First-principles data

r2SCAN gives Cu3ZnGe in P-1 a color coordinate L* of 87, a colour parameter a* of 0.00, a b* coordinate in CIELAB colour space of 5 and a metric chroma C*ab of 5.

r2SCAN gives Ti5ZnBi3 in P63/mcm an unscreened Drude plasma frequency ħω_p of 2.27 eV, a lowest-energy plasmon of 17.05 eV, a total solar absorptance of an opaque surface of 47 %, a visible light transmittance of a 10 nm film of 29 %, a bandwidth of hyperbolic dispersion of 0.00 eV and an absorptive part ε2 of the interband dielectric function averaged from 800 to 2500 nm of 38.

r2SCAN with spin–orbit coupling gives NH4CsI2 in I41/amd an energy separation of the spin-split valence bands of 0.00 meV, a VB spin-splitting coefficient α of 0.00 eV Å, a conduction-band spin splitting of 0.00 meV and a spin-splitting coefficient α for conduction electrons of 0.00 eV Å.

r2SCAN+rVV10 gives C7H8CdN4O5S in P21 a mean Bader effective charge QB of Cd of 1.40 e, a mean Bader effective charge QB of C of 0.51 e, a mean Bader effective charge QB of O of -1.38 e, a mean Bader effective charge QB of N of -1.07 e, a mean Bader effective charge QB of H of 0.27 e and a mean Bader effective charge QB of S of 4.06 e.

r2SCAN predicts that Ti4AlN2 in Cmcm has a heat of formation of -1.3 eV/atom.

r2SCAN predicts that Hf5Fe4Ru in P4/mmm has a bulk elastic modulus of 167 GPa.

r2SCAN gives Sb2O3(TeO3)2 in P21/c a per-atom electron population of the occupied Te(5p) states of 1.8, an occupied Te 5p band center relative to the valence band maximum of -4.06 eV, a per-atom electron population of the occupied O(2p) states of 5.0 and an occupied O 2p band center relative to the valence band maximum of -2.37 eV.

r2SCAN gives Nb2FeAu in P4/mmm a V/N of 16 A^3/atom.

HSE06 predicts that Cd4OS3 in Pmn21 has a calculated minimum direct band gap of 1.77 eV and a calculated band gap in the presence of spin-orbit coupling of 1.77 eV.

r2SCAN+rVV10 predicts that C13H13ClN2O in P-1 has a Vzz(O) of -13.9 ×10²¹ V/m², a quadrupole asymmetry parameter for oxygen of 0.79, a size of the O NMR quadrupolar coupling CQ of 8.57 MHz, a maximum oxygen nuclear quadrupole resonance (NQR) frequency of 2.35 MHz, a Vzz(Cl) of -2.86 ×10²¹ V/m² and a quadrupole asymmetry parameter for chlorine of 0.52.

r2SCAN predicts that Mo6SbS8 in R-3 has a size of the Sb NMR quadrupolar coupling CQ of 10.2 MHz and a maximum antimony nuclear quadrupole resonance (NQR) frequency of 3.06 MHz.

r2SCAN predicts that Fe5RhIr6 in Cmmm has a 3d-projected local density of states at the Fermi level per eV per iron atom of 0.32, a 4d-projected local density of states at the Fermi level per eV per rhodium atom of 0.66 and a 5d-projected local density of states at the Fermi level per eV per iridium atom of 0.55.

r2SCAN predicts that the 99Ru Mössbauer spectrum of Y3RuN in Cmcm has a Ru IS vs. Ru metal of 0.01 mm/s, an electric quadrupole interaction parameter eQV_zz for ruthenium of -0.37 mm/s, a Vzz(Ru) of -4.82 ×10²¹ V/m² and a quadrupole asymmetry parameter for ruthenium of 0.08.

r2SCAN+rVV10 gives C14H10FNO2 in P21 an energy separation between the two highest valence bands of 0.00 eV.

r2SCAN shifted to the HSE06 gap gives ordered Na0.5Li0.5F in R-3m a direct absorption onset at α = 1 μm⁻¹ of 9.60 eV, a calculated onset–gap separation (E_onset − E_gap) of 0.00 eV, a direct absorption onset at α = 10 μm⁻¹ of 9.86 eV, a direct-transition absorption coefficient α(589 nm) of 0.00 per μm and an ideal solar cell efficiency for a 0.5 μm thick absorber with direct absorption only of 0.0 %.

HSE06 gives Ca3Y2Sb3O14 in C2/m a calculated energy gap for one spin direction of 4.63 eV.

HSE06 predicts that PbInCrCl6 in P312 has a calculated minimum direct band gap of 2.46 eV and a calculated band gap in the presence of spin-orbit coupling of 2.30 eV.

r2SCAN gives Tb5Ga3 in I4/mcm a 5d-projected local density of states at the Fermi level per eV per terbium atom of 0.88, a 4s-projected local density of states at the Fermi level per eV per gallium atom of 0.023 and a 4p-projected local density of states at the Fermi level per eV per gallium atom of 0.33.

r2SCAN+U gives SrSnVF6 in P-31c a bulk-to-shear modulus ratio of 2.87, a longitudinal sound velocity of 4.08 km/s, a transverse wave speed cT of 1.99 km/s, a mean acoustic wave velocity of 2.24 km/s, a characteristic Debye temperature Θ of 265 K and a κL,min of 0.71 W m-1 K-1.

r2SCAN+U gives CaMn6SiO12 in I41/acd a VBM offset between the two spin channels of 1.22 eV and a fully spin-polarised energy range at the bottom of the conduction band of 1.78 eV.

r2SCAN predicts that Ca3Cu2Ge3 in Cmcm has a real part of the dielectric function at 633 nm of 9.0 and an optical dielectric constant (imaginary part, 633 nm) of 19.

r2SCAN predicts that Ru2TiSi in Fm-3m has a stiffness matrix element C11 of 499 GPa, a stiffness matrix element C12 of 150 GPa and a stiffness matrix element C44 of 134 GPa.

r2SCAN+rVV10 gives BaAt3 in P21/m a Vzz(Ba) of 1.95 ×10²¹ V/m², a quadrupole asymmetry parameter for barium of 0.79, a size of the Ba NMR quadrupolar coupling CQ of 11.1 MHz and a maximum barium nuclear quadrupole resonance (NQR) frequency of 6.13 MHz.

r2SCAN+rVV10 predicts that Y8AsTe4S3 in R-3m has a bulk elastic modulus of 79 GPa.

r2SCAN gives SrPt4Zn8 in I4/mmm an unscreened plasma frequency of 5.42 eV, a square root of the mean-square Fermi velocity of 7.21 ×10⁵ m/s, a resistivity–mean free path product (ρλ) of 12.8 ×10⁻¹⁶ Ω m², a smallest intraband plasma frequency of 4.30 eV, a highest plasma frequency ωp in any direction of 5.90 eV and a best-axis ρλ of 11.0 ×10⁻¹⁶ Ω m².

r2SCAN+U predicts that K8Li3Cr4O16 in P1 has a per-atom electron population of the occupied K(3p) states of 5.9, a potassium 3p band centre (filled states only, Fermi level at zero) of -14.02 eV, a per-atom electron population of the occupied Cr(3d) states of 3.9, a chromium 3d band centre (filled states only, Fermi level at zero) of -5.46 eV, a per-atom electron population of the occupied O(2p) states of 4.9 and an oxygen 2p band centre (filled states only, Fermi level at zero) of -4.16 eV.

r2SCAN+rVV10 predicts that C16H24MgN2O8 in P-1 has a calculated band gap of 3.8 eV.

r2SCAN predicts that BaAg3Au in I4mm has an interband part of Im ε(ω) at a photon energy of 3 eV of 5.3 and an interband part of Im ε(ω) at a photon energy of 5 eV of 5.1.

r2SCAN predicts that Ag3Zn2 in C2/m has a V/N of 16 A^3/atom.

r2SCAN shifted to the HSE06 gap predicts that Rb2Zn3PdF12 in R-3m has a no(589 nm) of 1.65 and a RI at 589 nm (along c) of 1.68.

r2SCAN predicts that Fe2IrB in Cmcm has a DOS at the Fermi level (SOC included) of 0.47 per eV per atom and a cohesive energy with SOC of 5.63 eV/atom.

r2SCAN gives Tl2TcClF5 in I4mm a Vzz(Tl) of -7.99 ×10²¹ V/m², a quadrupole asymmetry parameter for thallium of 0.05, a Vzz(Tc) of 2.69 ×10²¹ V/m², a quadrupole asymmetry parameter for technetium of 0.00, a size of the Tc NMR quadrupolar coupling CQ of 8.40 MHz and a maximum technetium nuclear quadrupole resonance (NQR) frequency of 1.40 MHz.